Simulation summary

* amorphous SiO2 with 4.1 Si-CH3 per nm², surface C atom (bonded to 3 H, and to C of the adsorbate; 1.2 Å below the adsorbate-free surface's top heavy atom) beside reacted tBuCOOH (turned into C6H13O2 (with CH3 from the slab, on Si)), coverage 0.69 per nm²: HSE06 ΔSCF on r2SCAN+rVV10 geometries (remark: its lab check passed, but had no case like this; one small patch, and a learned potential made the glass; other products may be lower) BE(C 1s) relative to E<sub>vac</sub> of the surface prior to adsorption (single-line experimental calibration) 289.40 eV
* H-terminated Si(110) (one H per top-layer Si atom), C atom (in C5H9O2; bonded to 2 C and O) of reacted acetylacetone (enol) (turned into C5H9O2 (with H from the slab, on Si)), adsorbed at an areal density of 0.80/nm²: r2SCAN ΔSCF on r2SCAN+rVV10 geometries (remark: other products may be lower) BE(C 1s) relative to E<sub>vac</sub> of the surface prior to adsorption (single-line experimental calibration) 290.98 eV
* RuAl(110) (clean surface), C atom (bonded to H and 2 C, and to Ru of the surface; one of 4 alike) of intact adsorbed HfCp(NMe2)3, adsorbed at an areal density of 1.00/nm²: PBEsol ΔSCF on r2SCAN+rVV10 geometries (remark: its lab check passed, but had no case like this; partly dissociated, with a bond stretched by over 18%; at best metastable, as a reacted form is lower) C 1s BE (vs. E<sub>F</sub>, one-point calibration to experiment) 284.02 eV
* HfO<sub>2</sub> (amorphous, 6.7 surface OH per nm²), C atom (bonded to 3 H and C) of intact adsorbed EtOH, adsorbed at an areal density of 0.84/nm²: HSE06 ΔSCF on r2SCAN+rVV10 geometries (remark: its lab check passed, but had no case like this; one small patch, and a learned potential made the glass) BE(C 1s) relative to E<sub>vac</sub> of the surface prior to adsorption (single-line experimental calibration) 289.73 eV
* Ru(0001) surface with a 1/4 ML p(2×2) oxygen adlayer in hcp hollow sites, C atom (in C2H5; bonded to 2 H and C, and to Ru of the surface) of reacted GaEt3 (split into C4H10Ga (on Ru) and C2H5 (on Ru)), adsorbed at an areal density of 0.99/nm²: RPBE ΔSCF on r2SCAN+rVV10 geometries (remark: its lab check passed, but had no case like this; other products may be lower) C 1s BE (vs. E<sub>F</sub>, one-point calibration to experiment) 282.82 eV
* bare Ir(111), C atom (bonded to H and 2 C, and to Ir of the surface; one of 2 alike) of intact adsorbed MgCp2, coverage 0.98 per nm²: RPBE ΔSCF on r2SCAN+rVV10 geometries (remark: its lab check passed, but had no case like this; partly dissociated, with a bond stretched by over 18%) C 1s BE (vs. E<sub>F</sub>, one-point calibration to experiment) 284.00 eV
* bare Mo(110), C atom (in CF; bonded to F, and to 4 Mo of the surface) of reacted CF2 (split into CF (on Mo) and F (on Mo)), coverage 0.89 per nm²: r2SCAN ΔSCF on r2SCAN+rVV10 geometries (remark: its lab check passed, but had no case like this; other products may be lower) C 1s BE (vs. E<sub>F</sub>, one-point calibration to experiment) 284.34 eV